First-principles data

When a surface Ti atom (bonded to 5 O, and to F of the adsorbate; 1.7 Å below the adsorbate-free surface's top heavy atom; Ti-O 1.75 to 2.14 Å, Ti-adsorbate F 2.03 Å) beside intact adsorbed MoF6 on hydroxylated anatase TiO2(001), with 4.7 terminal OH per nm² (coverage 0.78 per nm²) is calculated with HSE06 ΔSCF on r2SCAN+rVV10 geometries (remark: its lab check passed, but had no case like this; the real surface's full reconstruction is left out; its calibration, in a metal, may not carry over; at best metastable, as a reacted form is lower; less sure for a transition metal in a compound), the Ti 2p3/2 core ionization energy (relative to the vacuum level of the surface with no adsorbate, calibrated using one experimental peak) is 463.85 eV.